Computed values

compound	system	method	remark	result
amorphous In-Ga-Zn oxide (In:Ga:Zn = 3:1:1)	In atom (with a share of the trapped electrons; neighbours O at 2.15, 2.15, 2.21, 2.26 and 2.29 Å; nearest metal Ga at 3.02 Å; 2.08 Å from the defect) at an O vacancy (charge 0; the missing O was bonded to 4 In; nearest metals In at 1.8 Å, In at 2.1 Å, In at 2.4 Å, In at 2.6 Å and In at 3.8 Å)	r2SCAN meta-GGA	not checked against measurements; a learned potential made the glass; with the core hole its sign may differ	initial-state ΔBE(In 1s) vs. the In mean in the defect-free film 0.48 eV; change in the atom's initial-state In 1s binding energy on introducing the defect 0.44 eV
adsorbate-free Rh(111)	surface Rh atom (bonded to 9 Rh, and to O of the adsorbate; 0.1 Å above the adsorbate-free surface's top heavy atom) beside reacted MoOCl4 (split into Cl2MoO (on Rh) and 2 × Cl (on Rh)), adsorption density 1.01 nm⁻²	r2SCAN+rVV10	other products may be lower	minimum Rh–Rh bond length 2.59 Å; maximum Rh–Rh bond length 2.81 Å; Rh–O(ads) bond length 2.13 Å
aqueous oxidation of the Si-H bond of Si(CH3)3-H (a cluster model of hydrogen-rich SiC or SiCO) by HO2⁻	stepwise oxidative pathway, 1 M etchant, 3 added explicit waters	ωB97M-V/SMD//B3LYP-D4	this method missed its lab check	overall free-energy barrier ΔG‡ (25 °C, largest climb from the reactants or any earlier minimum) 111.5 kJ mol⁻¹; log10 of the Eyring rate constant per bond (s⁻¹) at 25 °C and 1 M etchant -6.7; log_10 of the per-bond second-order Eyring rate constant (M⁻¹ s⁻¹) at 25 °C in the dilute limit -6.7
Zn-on-Si substitutional defect near the amorphous SiO2/amorphous InGaZnO4 heterointerface	site in the amorphous SiO2 film, 0.8 Å off interface 2, CN = 4 (O)	HSE06 hybrid DFT	one site in one model; a metastable level; includes a wider rearrangement of the stack; not converged with the cell's size; this method missed its lab check	E(-1/-2) − E_V, with E_V of amorphous InGaZnO4 1.64 eV; E_C − E_t (-1/-2, a-InGaZnO4) 0.98 eV; E(-1/-2) − E_V, with E_V of amorphous SiO2 2.75 eV; E_C − E_t (-1/-2, a-SiO2) 4.72 eV